CaRuNiO6 in P312, on the lattice of BaRuNiO6 / HSE06 hybrid DFT / magnetic moment per atom 0.22 Bohr magnetons per atom
YNiO<sub>3</sub> (yttrium nickelate) in #167, lattice parameters set to LaNiO<sub>3</sub> values / r2SCAN meta-GGA / magnetic moment per atom 0.20 Bohr magnetons per atom